First-principles data

When ordered Hf0.6Zr0.4O2 (space group R-3m, no. 166) (+4.5% (10-10) biaxial strain) is calculated with PBEsol, the effective mass of electrons is 1.05 mₑ.
We ran PBE+D3(BJ) on ordered In0.75Ga0.25Se (space group Cm, no. 8) (+3.6% [010] uniaxial strain) and found that its d_max from Se to its first coordination shell is 2.678 angstrom and its average Poisson strain is -1.044 %.
When Ti4C3 (space group R3m) is calculated with MACE-MPA-0 (machine-learned potential), the mean atomic volume is 11.7 Å³/atom.
We ran MACE-MPA-0 (machine-learned potential) on Mg2GeO2S2 (space group Cm) and found that its ΔE_f is -1.56 eV per atom.
When CaCd2As2 (space group P-3m1) is calculated with GW (G0W0@PBE), the theoretical energy band gap is 0.61 eV.
When Al2NP (space group R-3m, no. 166) is calculated with r²SCAN, the density of states within about 0.2 eV of the Fermi energy is 0.178 states/eV per atom and the average Fermi velocity is 8.432 10⁵ m/s.
When h-BN (space group P63/mmc, no. 194) is calculated with rev-vdW-DF2, the bulk modulus is 138 GPa. When BN (P63/mmc) is measured, the bulk modulus is 36.5 GPa (hexagonal (graphite-like), 300 K).
When SbGaSe2Te (space group Cm, no. 8) (-0.5% (100) biaxial strain) is calculated with PBE+D3(BJ), the mean atomic volume is 25.4 Å³/atom.